| Crystal | Space group | System | Functional | Remark | Result |
|---|---|---|---|---|---|
| α-Al2O3 | R-3c | P on Al's site, charge -3, spin 1/2, about C1 symmetry, nucleus: P with 2 O at 1.87 to 1.94 Å, part of the defect and with the most spin | PBEsol on HSE06 geometries | this charge is never the stable one | net spin on the atom (in its Voronoi cell) 0.539 electrons |
| unsupported 6-cation-layer (001) slab cleaved from ferroelectric o-Hf₀.₅Zr₀.₅O₂ (Pca21) | - | polar c axis, alternating Hf and Zr planes, 3 H₂O adsorbed on each surface per 26 Å² cell, surfaces labeled by the as-cut polarization | r²SCAN+rVV10 | not checked against measurements | energy of the crystal that it was cut from relative to the bulk monoclinic (P21/c) phase 39.3 meV per cation |
| an isolated pair of neutral Rb and Pd atoms | - | lowest electronic state found, relative to the separate atoms | scalar-relativistic ωB97M-V | not checked against measurements | interaction energy (2.2 Å apart) -0.178 eV; interaction energy (2.4 Å apart) -0.677 eV |
| aqueous [TiF(H2O)5]²⁺ | - | octahedral, doublet | ωB97M-V/SMD//B3LYP-D4 with no outer waters | - | intrinsic atomic orbital charge on Ti 1.49 e; intrinsic atomic orbital charge on the F ligand -0.51 e; mean intrinsic atomic orbital charge per water ligand 0.21 e; intrinsic atomic orbital charge on the most positive H 0.448 e; spin population on Ti 1.00 |